Simulation summary

Sn2GeSi5 (space group P3m1); WC (remark: doubtful: the average over energy may be far from the value at the Fermi level itself, and can even change the other way); density of states within about 0.2 eV of the Fermi level 0.097 states/eV per atom
CuAl3 (space group C2/m); BLYP; density of states within about 0.2 eV of the Fermi level 0.336 states/eV per atom; mean Fermi velocity 11.59 10⁵ m/s
CuRuSr2Si2 (space group P-4m2, no. 115); WC; density of states within about 0.2 eV of the Fermi level 0.553 states/eV per atom
KSrNb2O6 (space group P4/mmm); OFR2; density of states within about 0.2 eV of the Fermi level 0.178 states/eV per atom
Pt2SrB2C (space group I4/mmm, no. 139); DFT (r2SCAN); density of states within about 0.2 eV of the Fermi level 0.134 states/eV per atom; Drude plasma energy (mean over directions) 3.706 eV; Drude plasma energy (in the basal plane) 3.530 eV; Drude plasma energy (along c) 4.034 eV; resistivity times mean free path, ρλ (mean over directions) 27.22 10⁻¹⁶ Ω m²; resistivity times mean free path, ρλ (in the basal plane) 29.95 10⁻¹⁶ Ω m²
Al4Pd3Ir (space group P4/mmm, no. 123); DFT-PBEsol; density of states within about 0.2 eV of the Fermi level 0.280 states/eV per atom
B2 GaCo (space group Pm-3m, no. 221); optPBE-vdW; density of states within about 0.2 eV of the Fermi level 0.758 states/eV per atom; mean Fermi velocity 2.547 10⁵ m/s
HfW2MoSi4 (space group Pm); TM; density of states within about 0.2 eV of the Fermi level 0.446 states/eV per atom
Zn2PdBa (space group R-3m, no. 166); TM (remark: doubtful: the cell isn't fully relaxed); density of states within about 0.2 eV of the Fermi level 0.629 states/eV per atom; mean Fermi velocity 4.753 10⁵ m/s
CuNi2Hf (space group I4/mmm, no. 139); hybrid DFT (HSE06); density of states within about 0.2 eV of the Fermi level 0.294 states/eV per atom; mean Fermi velocity 6.315 10⁵ m/s
YbPt2Si2 (space group I4/mmm); hybrid DFT (HSE06); density of states within about 0.2 eV of the Fermi level 0.466 states/eV per atom
Zn3ZrSc2 (space group P4/mmm, no. 123); r2SCAN+SOC; density of states within about 0.2 eV of the Fermi level 0.799 states/eV per atom
YNi3Cu2 (space group P6/mmm), +1.5% biaxial strain in the (0001) plane; r2SCAN+rVV10; density of states within about 0.2 eV of the Fermi level 0.675 states/eV per atom; energy relative to the unstrained cell 5.121 meV/atom; mean in-plane stress, positive in tension 3.944 GPa
Cd3Pt (space group Pmmm, no. 47); DFT (LDA); density of states within about 0.2 eV of the Fermi level 0.296 states/eV per atom; mean Fermi velocity 10.29 10⁵ m/s
CuCo2Hf (space group P4/mmm, no. 123), lattice fixed to that of HfRh2Cu; TPSS; density of states within about 0.2 eV of the Fermi level 0.662 states/eV per atom; mean Fermi velocity 2.133 10⁵ m/s; spin polarisation near the Fermi level -86.76 %; largest spin moment on one atom 0.622 μB
α′-InAg3, +5.4% [110]/[001] shear strain; rMGGAC; density of states within about 0.2 eV of the Fermi level 0.287 states/eV per atom; mean Fermi velocity 12.45 10⁵ m/s